Calculated properties

compound & symmetry & case & functional & substitutional energy [eV] \\
\hline
BaAuIn2Ge & I4mm & Cd substituting for In, 1 in 10 & PET-OMat-S (machine-learned potential) & 0.09 \\
trigonal ZrTiSi & P31m, No. 157 & gallium at the silicon position (next to 6 Ti and 3 Zr), 1 in 9 & DFT-r2SCAN & 1.22 \\
monoclinic Sr$_2$MgTeO$_6$ & C2/m, No. 12 & bismuth at the strontium position, 1 in 6 & DFT-PBEsol & 5.95 \\
Mg2Ti4CN & P-3m1 & B substituting for C, 1 in 4 & PET-MAD-S 1.6 (machine-learned potential) & 1.55 \\